Computed values

formula	space group	case	functional	result	measured
Mn₂P	P4/nmm, No. 129	same cell size and shape as Mn₂As	DFT (LDA)	electronic density of states near the Fermi level (within about 0.2 eV) 1.014 states/eV per atom; DOS spin polarization near E_F -25.22 %; maximum local spin moment 3.441 Bohr magnetons	unstrained Mn2P (hexagonal, P-62m): ordered moment = 1.68 μB (for Mn, 4.2 K, Mn II site)
SrCoAl₆	P4/mmm, No. 123	-	DFT-r2SCAN	electronic density of states near the Fermi level (within about 0.2 eV) 0.404 states/eV per atom	-
CuTlO2	R-3m	-	r2SCAN+SOC	electronic density of states near the Fermi level (within about 0.2 eV) 0.508 states/eV per atom	-
W₂NiSi	P4/mmm, No. 123	-	HISS	electronic density of states near the Fermi level (within about 0.2 eV) 0.366 states/eV per atom; Fermi-surface average of v_F 6.591 10⁵ m/s	-